First-principles data

Within PBEsol, the ordered BiSbSe₀.₅Te₂.₅ (010) surface (Cm) (4.3 Å thick layer) is found to have an ionisation energy of 4.89 eV.
A two-dimensional structure of MoSeTe (P3̄m1) (3 layers thick) was studied in rev-vdW-DF2 (remark: doubtful), where its ionisation energy equals 4.42 eV.